Calculated properties

formula & space group & case & theory & remark & result \\
\hline
gas-phase reaction MoCl5 + C6H5OH → Mo(OC6H5)Cl4 + HCl & - & second reactant: a molecular model of a phenolic hydroxyl; surface modeled: an oxidised carbon mask, or a resist & transition-state theory with Eckart tunneling on ωB97M-V//ωB97X-D3(BJ) & not checked against measurements & log10 of the bimolecular rate constant in cm³/(molecule·s) at 100 °C (high-pressure limit) -17.5; log10 of the bimolecular rate constant in cm³/(molecule·s) at 200 °C (high-pressure limit) -17.2; log10 of the bimolecular rate constant in cm³/(molecule·s) at 300 °C (high-pressure limit) -16.9; log10 of the bimolecular rate constant in cm³/(molecule·s) at 400 °C (high-pressure limit) -16.7 \\
t-HfO$_{2}$ (space group P42/nmc) with 6.25% Y on cation sites, 1.56% compensating V_O and 3.12% uncompensated V_O, each per O site & - & unstressed, disorder represented by a single Hf$_{30}$Y$_{2}$O$_{61}$ quasirandom cell & hybrid DFT (HSE06) & the same calculation in r2SCAN+rVV10 missed its lab check; the tetragonal cell is distorted, and is tetragonal only on average; the cell is held, and may deform if free; functionals disagree widely & mean static k value at fixed strain 44.2; lowest principal clamped static permittivity ε^S 20.4; second-largest principal static permittivity at constant strain 41.9; largest principal static dielectric constant at fixed strain 70.3 \\
bare Mo(110) & - & surface Mo atom (bonded to 10 Mo, and to F of the adsorbate; level with the adsorbate-free surface's top heavy atom; one of 7 alike) beside the adsorbed product of the step WF4* → WF3* + F* (earlier: WF6 dissociates at its bond to F, then the fragment gives F to the face), coverage 0.89 per nm² & PBEsol ΔSCF on r2SCAN+rVV10 geometries & its lab check passed, but had no case like this; the product may have lower forms & Mo 3d5/2 core-electron binding energy (CEBE) from E$_{F}$ on a scale anchored to one measured line 227.81 eV; Mo 3d5/2 relative binding energy (substrate line set to zero) -0.09 eV \\
Al(N(CH$_{3}$)$_{2}$)2(acac) on Al/Co-terminated CoAl(110) & - & acac: acetylacetonate & r2SCAN+rVV10//rev-vdW-DF2 & the same calculation in rev-vdW-DF2 missed its lab check; the slab's lower magnetic state isn't used & adsorption energy ΔE$_{ads}$ (exothermic negative) -2.99 eV; formation energy w.r.t. Al(s) + CH$_{4}$(g) + H$_{2}$O(g) + NH$_{3}$(g) + H$_{2}$(g) 4.91 eV \\
polar orthorhombic (space group No. 29) Hf$_{0.5}$Zr$_{0.5}$O$_{2}$ co-substituted with Al (6.25% of cation sites) and Ce (3.12% of cation sites) plus compensating O-site vacancies (1.56% of O sites) & - & fully relaxed (zero stress), one Zr$_{15}$Hf$_{14}$Al$_{2}$CeO$_{63}$ SQS realization, single ferroelectric domain, Voigt axes 1 ∥ long lattice vector and 3 ∥ P counted from fluorite & DFT (LDA) & not checked against measurements & piezoelectric stress coefficient e$_{33}$ -2.13 C/m2; piezoelectric stress coefficient e$_{31}$ -0.95 C/m2; piezoelectric stress coefficient e$_{32}$ -1.81 C/m2; piezoelectric stress coefficient e$_{15}$ -0.02 C/m2; piezoelectric stress coefficient e$_{24}$ 0.97 C/m2 \\
the gas-phase ion-pair formation e⁻ + MeCpH → MeCp⁺ + H⁻ + e⁻ & - & parent molecule: 1-methylcyclopentadiene & B2GP-PLYP-D3(BJ)//ωB97X-D3(BJ) & not checked against measurements; a ground state's spin is unsure & reaction threshold energy from thermochemistry at 0 K 10.72 eV \\
SiO2 on Si(001) (model 2) & - & O atom (bonded to 2 Si at 1.62 to 1.64 Å with an angle of 137°; 2.7 Å from the defect's centre; 0.6 Å into the amorphous SiO2 from the interface) at interstitial H (charge +1; 1.9 Å into the Si from the interface) in a stack & HSE06 ΔSCF & atoms' shifts narrowly missed their lab check; one small model of the interface & O 1s XPS peak shift toward higher binding energy from the average position inside the amorphous SiO$_{2}$ before the defect is introduced 0.06 eV \\
appearance of O⁺ from gaseous MoOF$_{3}$ under electron impact (co-products: MoF$_{3}$ + 2 e⁻) & - & - & PBE0-D3(BJ)//ωB97X-D3(BJ) & not checked against measurements & reaction threshold energy from thermochemistry at 0 K 19.62 eV \\
clean Ru(0001) & - & (cyclopentadienyl)tris(dimethylamido)hafnium adsorbed on a full inhibitor layer of 2,2,6,6-tetramethyl-3,5-heptanedione (enol) (bound by Hthd → C11H19O2* + ½ H2; 1.9 per nm²), 10 Pa gas pressure, 1.57 nm² cell & transition-state theory on rev-vdW-DF2//r2SCAN+rVV10 & not checked against measurements; with estimated vibrations & log10 of the equilibrium fractional coverage by the intact molecule at 250 °C, ignoring reactions -10.3 \\
gas-phase unimolecular decomposition of the SbCl$_{2}$I cation to SbCl$_{2}$ + I⁺ & - & - & ωB97M-V//ωB97X-D3(BJ) & not checked against measurements & dissociation energy D_0 2.78 eV \\
In_Al near the a-Al$_{2}$O$_{3}$/a-InGaZn$_{4}$O$_{7}$ interface & - & 2.1 Å into the amorphous Al2O3 from interface 1, at a site bonded to 4 O, Fermi level at the VBM of amorphous InGaZn4O7, against tetragonal In and fcc Al & DFT (r2SCAN) & one site in one model; not checked against measurements & formation energy (q = 0) 4.11 eV \\
gas-phase dissociative ionization e⁻ + MgCpH → MgCp + H⁺ + 2 e⁻ & - & - & ωB97M-V//ωB97X-D3(BJ) & not checked against measurements & reaction threshold energy from thermochemistry at 0 K 16.60 eV \\
HZO & Pc & Al–vacancy complex ($\mathrm{Al_{Hf}}$–$\mathrm{Va_{O}}$), polar orthorhombic phase, Hf and Zr in alternate (001) planes, charge +1, on the O site with 2 Hf at 2.04 to 2.13 Å and 1 Zr at 2.17 Å, atom: Al with 5 O at 1.83 to 1.93 Å, part of the defect & PBEsol ΔSCF on r2SCAN geometries & such values missed their lab check, which had only other elements & Al 2p XPS chemical shift vs. Al on the Hf site (q = -1) 0.16 eV \\
gas-phase MoF$_{3}$ fragmenting into MoF$_{2}$ and atomic fluorine & - & - & r2SCAN-D4//ωB97X-D3(BJ) & not checked against measurements & BDE(0 K) 5.47 eV \\
amorphous indium-zinc oxide (1:1 In:Zn) & - & Zn atom (bonded to 4 O at 1.93 to 1.98 Å) (the higher in coupling of 2 such), defect-free, melt-quenched sample 3 & r2SCAN with semicore states & such values missed their lab check; a learned potential made the glass & ⁶⁷Zn quadrupolar coupling constant C_Q 30.2 MHz \\
(101)-oriented alpha-cristobalite SiO$_{2}$ with 4.9 Q3 Si-OH surface sites per nm² & - & band of the bend of OH bonded to Si (the higher in wavenumber of 2 such; one mode per cell) at the reacting site after the step O-HfCl3* + NH3 → O-HfCl2(NH2)* + HCl (earlier: HfCl4 binds at O-H and loses Cl as HCl), 1.6 nm² surface cell & r2SCAN+rVV10 & not checked against measurements; the product may have lower forms & IR intensity per cell from the dynamic dipole normal to the surface 18 km/mol \\